First-principles data

crystal  case  method  remark  charge state stable throughout the band gap of amorphous In3GaZn2O8 [e]
oxygen vacancy (V_O) close to the interface between amorphous Al2O3 and amorphous In3GaZn2O8  4.2 Å into the amorphous Al2O3 from interface 2, at a site bonded to 3 Al  r2SCAN  one site in one model; shallow levels aren't counted; a lower structure may be missing  2
Al_In near the a-HfO2/a-In3GaZn2O8 interface  6.9 Å into the amorphous In3GaZn2O8 from interface 1  HSE06  one site in one model; shallow levels aren't counted; includes a wider rearrangement of the stack  0.00